Calculated properties

Ga4CaO7 (C2/c, No. 15), C substituting for Ga (site 2 of 2), 1 in 8 by SevenNet-0 (machine-learned potential) => substitution energy 3.56 eV
Pt2RbSe3 (R-3m, No. 166), P substituting for Se, 1 in 12 by vdW-DF-C09 (remark: doubtful: it includes the strain energy of another functional's geometry) => substitution energy 0.66 eV
TlSe-type In0.5Ga0.5Te, C substituting for Ga, 1 in 8 by DFT-HSE06 => substitution energy 5.04 eV
PtCoMn6 (P4/mmm, No. 123), Fe substituting for Co, 1 in 4 by PET-OMat-S (machine-learned potential) => substitution energy 0.25 eV
SnHf3Se6Te2, Br substituting for Te (next to 3 Hf) in a sheet, 1 in 6 by GAM (remark: doubtful: it includes the strain energy of another functional's geometry) => substitution energy -1.43 eV
BiAs3Se6 (P2_1/m, No. 11), P substituting for Se (site 2 of 6), 1 in 24 by DFT-r2SCAN => substitution energy 1.35 eV
FeMnBaP2 (I-4m2, No. 119), S substituting for P, 1 in 10 by DFT-PBEsol => substitution energy -0.53 eV
Ga5In2P3Sb4 (Cm, No. 8), Te substituting for P (next to 4 In), 1 in 9 by DFT-HSE06 (remark: doubtful) => substitution energy 0.74 eV
ZrCo2Si2 (I4/mmm, No. 139), W substituting for Zr, 1 in 5 by DFT-HSE06 => substitution energy 3.62 eV
CrV3Zr2 (R-3m, No. 166), Hf substituting for Zr, 1 in 8 by DFT-PBEsol => substitution energy -0.09 eV
V2MgO4 (I4_1/amd, No. 141), In substituting for Mg, 1 in 4 by DFT-r2SCAN (remark: not the ground state) => substitution energy 3.47 eV
HfMgN2 (I4_1/amd, No. 141), Au substituting for Mg, 1 in 8 by DFT-r2SCAN => substitution energy 5.69 eV
zinc-blende ZnS (F-43m, No. 216), Ti substituting for Zn, 1 in 16 by vdW-DF (remark: doubtful: it includes the strain energy of another functional's geometry) => substitution energy 0.02 eV
red lead (Pb3O4), Ge substituting for Pb (3-fold site), 1 in 12 by DFT-PBEsol => substitution energy -0.11 eV
SnPbS2 (R-3m, No. 166), Ga substituting for Sn, 1 in 8 by DFT-HSE06 => substitution energy 0.52 eV
RuO2 (Pa-3, No. 205), Se substituting for Ru, 1 in 8 by PET-OMat-S (machine-learned potential) => substitution energy 2.55 eV
CaCu2Si (P63/mmc), Zn substituting for Cu, 1 in 16 by DFT-PBEsol => substitution energy 0.19 eV
rutile-type IrO2, Pd substituting for Ir, 1 in 8 by DFT-PBEsol => substitution energy 1.27 eV
In4RhCa (Pmma, No. 51), Zn substituting for In (next to 2 Ca, 8 In and 2 Rh), 1 in 16 by DFT-HSE06 (remark: doubtful: it includes the strain energy of another functional's geometry) => substitution energy 0.22 eV
W3NbS7Se (Cm, No. 8), As substituting for S (site 4 of 7), 1 in 14 by MACE-MPA-0 (machine-learned potential) (remark: doubtful: it includes the strain energy of another functional's geometry) => substitution energy 1.49 eV
4Hb-TaS2 (P63/mmc), Mg substituting for Ta (site 1 of 2), 1 in 12 by SevenNet-0 (machine-learned potential) (remark: doubtful: it includes the strain energy of another functional's geometry) => substitution energy 0.62 eV
GaZnTiZr (I-4m2, No. 119), Nb substituting for Zr, 1 in 8 by DFT-HSE06 => substitution energy 0.23 eV
AuBa8N2 (P-1, No. 2), O substituting for N, 1 in 6 by DFT-HSE06 => substitution energy -3.80 eV
Ru2ScBa3O9 (P-3m1, No. 164), Ca substituting for Ba (site 1 of 2), 1 in 6 by WC (remark: doubtful: it includes the strain energy of another functional's geometry) => substitution energy 0.69 eV
TaMoN (P4/nmm), Re substituting for Ta, 1 in 8 by DFT-HSE06 => substitution energy 3.54 eV
PtSeTe (C2/m), Br substituting for Te, 1 in 12 by DFT-PBEsol => substitution energy 0.22 eV
Sn3GaLa4 (Pmm2, No. 25), Pb substituting for Ga, 1 in 4 by DFT-HSE06 => substitution energy -0.21 eV
Mo5B2P (Fmmm, No. 69), Se substituting for P, 1 in 4 by DFT-PBEsol => substitution energy 2.23 eV
GeSe2 (Fdd2, No. 43), Be substituting for Ge (site 2 of 2), 1 in 12 by DFT-r2SCAN => substitution energy 0.33 eV
CuBS2 (I-42d), Fe substituting for Cu, 1 in 8 by DFT-PBEsol => substitution energy 0.94 eV
Cu2LaSrSb2 (P-3m1, No. 164), Ca substituting for La, 1 in 4 by DFT-HSE06 => substitution energy 0.69 eV
Zn3Pd5Sr4 (P-6m2, No. 187), Hg substituting for Zn (site 2 of 2), 1 in 9 by DFT-HSE06 => substitution energy -0.18 eV